Hf$_3$Ti (Imm2) was studied in r²SCAN, where its ΔE$_f$ equals 0.04 eV/atom. Within r2SCAN+U+rVV10, TlCuRhCl6 (C2) is found to have a ΔE$_f$ of -0.85 eV/atom. Within r²SCAN, TiMo$_6$ (R$\bar{3}$m) is found to have a ΔE$_f$ of -0.10 eV/atom. BaRhOF$_4$ (Pbcm) was studied in r²SCAN, where its ΔE$_f$ equals -2.68 eV/atom. Within r²SCAN, CuTaO$_3$F (P$\bar{1}$) is found to have a ΔE$_f$ of -2.40 eV/atom. ZnIn12Bi3 (P4/mmm) was studied in r²SCAN, where its ΔE$_f$ equals 0.06 eV/atom. Within r2SCAN+rVV10, GaBr3 (P21/c) is found to have a ΔE$_f$ of -0.91 eV/atom. In experiments on GaBr3 (phase not stated), the formation enthalpy is -92.4 kcal/mol (298 K). Cu$_2$NbV$_3$(PO$_4$)$_6$ (P1) was studied in r2SCAN+U, where its ΔE$_f$ equals -2.39 eV/atom. C15H12CuIN2O (P-1) was studied in r2SCAN+rVV10, where its ΔE$_f$ equals -0.06 eV/atom. BaGe$_7$N$_{10}$ (Pc) was studied in r²SCAN, where its ΔE$_f$ equals -0.29 eV/atom. C16H12Cl2O4 (P-1) was studied in r2SCAN+rVV10, where its ΔE$_f$ equals -0.25 eV/atom. Within r2SCAN+U, Li$_2$AgUBr$_8$ (P$\bar{1}$) is found to have a ΔE$_f$ of -1.32 eV/atom. Ba$_5$Mg$_4$Ag (P4/mmm) was studied in r²SCAN, where its ΔE$_f$ equals -0.08 eV/atom. Within r²SCAN, Cs$_3$Nd$_2$DyO$_6$ (C2/m) is found to have a ΔE$_f$ of -2.80 eV/atom. Within r²SCAN, MgCdS$_2$ (C2/m) is found to have a ΔE$_f$ of -1.17 eV/atom. Within r2SCAN+rVV10, MnUTe$_3$ (Cmcm) is found to have a ΔE$_f$ of -0.83 eV/atom.